Computed values

Within r²SCAN+rVV10, Ti2AlGe3 in Amm2 is found to have a net magnetic moment μ of 0.0 μ_B/atom.
Within r²SCANh, CaAl2As2 in R-3m is found to have a net magnetic moment μ of 0.0 μ_B/atom.